Calculated properties

Formula	Space group	System	Functional	Remark	Result
NpTe	Fm-3m	-	HSE06	-	N(E) within ~0.2 eV of EF 1.640 states/eV per atom; spin polarization around the Fermi energy 81.54 %; largest on-site spin moment 4.023 Bohr magnetons
tetragonal TaNbNi	P4/nmm	-	r²SCAN	-	N(E) within ~0.2 eV of EF 0.842 states/eV per atom
tetragonal Mn2NiSi	I4/mmm	-	LDA	-	N(E) within ~0.2 eV of EF 0.794 states/eV per atom; spin polarization around the Fermi energy 22.78 %; VRH shear modulus G 99.88 GPa; Hill-averaged Young's modulus 264.7 GPa; single-crystal elastic constant C11 438.1 GPa; single-crystal elastic constant C12 118.0 GPa
rhombohedral Ga4BAs4Sb	R3m	-	r²SCAN	-	N(E) within ~0.2 eV of EF 0.043 states/eV per atom
NiIr5	Cmmm	+2% biaxial strain in the (001) plane	SCAN+rVV10	-	N(E) within ~0.2 eV of EF 1.196 states/eV per atom
orthorhombic TaWCo6	Pmm2	+2% biaxial strain in the (001) plane	HSE06	doubtful: the cells may be in different spin or electronic states, so their differences needn't come from the stated change	N(E) within ~0.2 eV of EF 0.324 states/eV per atom; spin polarization around the Fermi energy 6.81 %; largest on-site spin moment 1.886 Bohr magnetons
LaRhAl4Si2	P4/mmm	-	LDA	-	N(E) within ~0.2 eV of EF 0.303 states/eV per atom
cubic FeCu2Ga	Fm-3m	at 6 GPa	GGA-PBEsol	-	N(E) within ~0.2 eV of EF 1.122 states/eV per atom; average vF 2.406 10⁵ m/s; spin polarization around the Fermi energy -73.26 %; single-crystal elastic constant C11 163.7 GPa; single-crystal elastic constant C12 185.7 GPa; single-crystal elastic constant C44 112.8 GPa
tetragonal WCo4Al3	I4/mmm	-	HSE06	-	N(E) within ~0.2 eV of EF 0.231 states/eV per atom; spin polarization around the Fermi energy 53.86 %; largest on-site spin moment 1.108 Bohr magnetons
cubic Co2GaGe	Fm-3m	+2.25% uniaxial strain along [111]	LDA	-	N(E) within ~0.2 eV of EF 0.665 states/eV per atom; average vF 3.028 10⁵ m/s; spin polarization around the Fermi energy -1.08 %; largest on-site spin moment 0.438 Bohr magnetons
tetragonal Pt4Al	I4/m	-	HSE06	-	N(E) within ~0.2 eV of EF 0.639 states/eV per atom
cubic ScMn2	Fd-3m	on the lattice of ScOs2	HISS	-	N(E) within ~0.2 eV of EF 0.645 states/eV per atom; spin polarization around the Fermi energy -64.27 %; largest on-site spin moment 3.901 Bohr magnetons